First-principles data

According to rev-vdW-DF2//r2SCAN+rVV10, the reaction Mo(CO)6 → Mo(CO)5* + CO at a full inhibitor layer of pivalic acid (bound by tBuCOOH + NH2* → C5H9O2* + NH3; 3.4 per nm²) on NH2/NH-terminated amorphous Si3N4 (4.3 NH2/nm², 4.3 NH/nm²) (cell footprint 1.16 nm²) (remark: not checked against measurements; from a constrained structure, not a true saddle; its edge-sharing tetrahedra may be unusually reactive; one patch of a glass that a learned potential made; the slab has a lower form) has a transition-state energy (relative to the separated reactants) of 5.84 eV, an activation barrier (from the adsorbed state) of 6.15 eV and a shift of the transition-state energy by the inhibitor (inhibited less uninhibited surface, each at its best site) of 5.18 eV.
At the optB88-vdW//r2SCAN+rVV10 level, the reaction [C2H3O2]* + Ru(PhEt)(Et-chd) → [C2H3O2]Ru(PhEt)* + Et-chd (Ru(PhEt)(Et-chd) = (1-ethyl-1,4-cyclohexadiene)(ethylbenzene)ruthenium) at a full inhibitor layer of acetic acid (bound by AcOH → C2H3O2* + ½ H2; 7.6 per nm²), less one molecule per cell, on pristine Ru(0001) (cell footprint 1.57 nm²) (remark: not checked against measurements; from a constrained structure, not a true saddle) shows a transition-state energy (relative to the separated reactants) of 1.68 eV and an activation barrier (from the adsorbed state) of 2.48 eV.
According to rev-vdW-DF2//r2SCAN+rVV10, the reaction MoCl5 → MoCl4* + Cl* at a full inhibitor layer of ethanol (bound by EtOH → C2H5O* + ½ H2; 6.7 per nm²) on bare TiN(100) (1.78 nm² cell) (remark: not checked against measurements; an unconfirmed saddle) has a transition-state energy (relative to the separated reactants) of -0.05 eV and a shift of the transition-state energy by the inhibitor (inhibited less uninhibited surface, each at its best site) of 4.78 eV.
According to optB88-vdW//r2SCAN+rVV10, the reaction Mo(cht)(CO)3 → Mo(cht)(CO)2* + CO (Mo(cht)(CO)3 = tricarbonyl(cycloheptatriene)molybdenum) at a full inhibitor layer of bis(dimethylamino)dimethylsilane (bound by SiMe2(NMe2)2 + H* → SiC4H12N* + C2H7N; 1.8 per nm²), less one molecule per cell, on amorphous Al2O3 surface with an OH density of 7.2 nm⁻² (cell footprint 1.11 nm²) (remark: not checked against measurements; one patch of a glass that a learned potential made; the slab has a lower form) has a transition-state energy (relative to the separated reactants) of 0.19 eV, an activation barrier (from the adsorbed state) of 1.47 eV, a shift of the transition-state energy by the inhibitor (inhibited less uninhibited surface, each at its best site) of 0.04 eV, a reaction energy (from the separated reactants to the adsorbed products) of -0.21 eV and a reaction energy (from the separated reactants to the separated products) of -0.30 eV.